Computed values

Within r2SCAN, orthorhombic NbV$_{5}$CoRh in Pmm2 is found to have a density of states within about 0.4 eV of the Fermi level of 0.953 states/eV per atom, a shear modulus (Hill average) of 106.6 GPa, a Young's modulus (Hill average) of 275.9 GPa, an energy of mixing from Nb6CoRh and V6CoRh in the Pm-3 structure of 36.48 meV/atom, a Poisson's ratio (Hill average) of 0.293 and a longitudinal speed of sound in a polycrystal of 6.830 km/s.

Within LDA, tetragonal Ge$_{3}$Si$_{2}$C in I$\bar{4}$m2 is found to have a calculated band gap of 0.00 eV.

orthorhombic Li$_{2}$SnO$_{3}$(100) surface in Cmc2$_{1}$ (15.1-Å-thick slab) was studied in rigid-ion Morse (force field), where its surface energy equals 0.70 J/m2.

The neutral point defect Cu$_{\mathrm{Hf}}$ in tetragonal HfCuAl$_{2}$ in P4/mmm (32-atom host supercell) was studied in r2SCAN, where its mean outward shift of the defect site's first shell of neighbours equals -0.068 Å and its largest shift of a host atom equals 0.071 Å.

Within WC, the point defect Ag$_{\mathrm{Sr}}$ in cubic ordered Sr$_{0.25}$Ca$_{0.75}$O in Pm$\bar{3}$m (1 out of 4) is found to have a calculated widest gap near the Fermi level of 2.569 eV and a calculated gap between filled and empty levels of 0.000 eV.

Within DSH, the point defect Sb$_{\mathrm{Se}}$ in orthorhombic ordered BaSe$_{0.25}$Te$_{0.75}$ in Cmmm (1 out of 4) (remark: doubtful) is found to have a calculated widest gap near the Fermi level of 1.261 eV and a calculated gap between filled and empty levels of 1.261 eV.

Within r2SCAN, orthorhombic V$_{3}$Mo$_{2}$Ru in Cmmm is found to have a density of states within about 0.4 eV of the Fermi level of 0.573 states/eV per atom.

Within r2SCAN+rVV10+SOC, the point defect Cd$_{\mathrm{Al}}$ (8-fold site) in tetragonal ScCu$_{4}$ZnAl$_{2}$ in P4/mmm (1 out of 8) is found to have a density of states within about 0.4 eV of the Fermi level of 0.347 states/eV per atom.

Within PBEsol+SOC, hexagonal CmCl$_{3}$ in P6$_{3}$/m is found to have a net moment of 1.66 μB/atom.

Within r2SCAN50, the neutral point defect V$_{\mathrm{S}}$ in tetragonal Al$_{2}$SSe$_{2}$ in I4$_{1}$md (30-atom host supercell) is found to have a calculated widest gap near the Fermi level of 3.893 eV and a calculated gap between filled and empty levels of 3.893 eV.

orthorhombic Hf$_{2}$Zn$_{3}$Al$_{3}$ in Pmmm was studied in r2SCAN, where its density of states within about 0.4 eV of the Fermi level equals 0.262 states/eV per atom.

Within PBEsol, orthorhombic Ba$_{5}$CaAs$_{6}$ in Amm2 (remark: doubtful: the gap is so narrow that the bands may be inverted) is found to have a hole mass (harmonic mean over directions) of 0.786 m_e.

Within r2SCAN+SOC, the point defect Ir$_{\mathrm{V}}$ in A15 V$_{3}$Pd (1 out of 24) (remark: doubtful: it includes the strain energy of another functional's geometry) is found to have a substitution energy of -0.86 eV.

Within HSE12, hexagonal MgPrGa in P$\bar{6}$2m is found to have a density of states within about 0.2 eV of the Fermi level of 0.099 states/eV per atom, a spin polarisation near the Fermi level of 20.34 % and a largest spin moment on one atom of 2.016 μB.

Within LDA, hexagonal BaMg$_{3}$(0001) surface in P6$_{3}$/mmc (8.1-Å-thick slab) (remark: doubtful) is found to have a density of states within about 0.2 eV of the Fermi level of 1.100 states/eV per atom.

The point defect Au$_{\mathrm{Mo}}$ (6-fold site) in β′-MoO$_{3}$ (1 out of 8) was studied in PBEsol, where its substitution energy equals 11.04 eV.